FeGa4 (Im-3m), neutral Fe vacancy, 25-atom cell | DFT-r2SCAN | density of electronic states g(E) within roughly 0.4 eV on either side of the Fermi level: 0.414 states/eV per atom | spin polarization near EF: 13.67 % | net μ_spin per cell: 4.913 Bohr magnetons | max. atomic spin moment ms: 1.819 Bohr magnetons
Al2BaB2O7 (R32) | DFT-r2SCAN | strong-absorption edge at α = 10 × 10⁴ cm⁻¹: 6.945 eV | R(589 nm): 4.985 % | n at 589 nm: 1.575 | k (589 nm): 0.000 | n at 193 nm: 1.828 | k (193 nm): 0.044
CaK2Br4 (C2/m), (100) surface, 6.1 Å thick | r2SCAN+D3(BJ)-ATM | calculated bandgap: 5.01 eV
MnCaF6 (R-3), neutral Mn interstitial (Mn_i), 32-atom supercell, referenced to the pure elements | DFT-r2SCAN | ΔEf: -2.41 eV
Hf2Nb4C3 (C2/m) | DFT-r2SCAN | K0: 202 GPa
alpha-SnO (P4/nmm), sheet, 2 layers | r2SCAN+D3(BJ) | VBM depth below vacuum: 4.69 eV [experiment: SnO (P4/nmm): ionisation energy = 4.65 eV (film, p-type, measured in air, photoelectron spectroscopy in air)]
GeSi3C3Sn (P3m1), neutral H in an interstitial position (H_i), 48-atom simulation cell | DFT-r2SCAN (remark: doubtful: the cells may differ in a second way, such as a distortion that only some of them made, so their differences needn't come from the stated change) | density of electronic states g(E) within roughly 0.4 eV on either side of the Fermi level: 0.107 states/eV per atom
Zn2CuRu (Fm-3m), (110) surface, 8.3 Å thick | N12 | workfunction: 4.27 eV
Al5InP4Sb2 (P3m1), neutral Al vacancy (V_Al) (site 1 of 5), 48-atom supercell, referenced to the pure elements | PET-OMAD-S (machine-learned potential) | ΔEf: 3.54 eV
BiUTe (P4/nmm), (001) surface, 8.9 Å thick | DFT-HSE06 | density of electronic states g(E) within roughly 0.2 eV on either side of the Fermi level: 0.379 states/eV per atom | spin polarization near EF: 70.88 % | max. atomic spin moment ms: 2.756 Bohr magnetons
Ca2RhZn3 (P63/mmc) | PBEsol+DMFT | largest persistent d-electron local moment in the paramagnet: 0.044 Bohr magnetons | maximum instantaneous local moment of a d shell: 0.961 Bohr magnetons | mass enhancement factor: 1.021
V2Mo, (110) film, about 11 Å thick, with Nb for the outermost V | DFT-HSE06 | calculated bandgap: 0.00 eV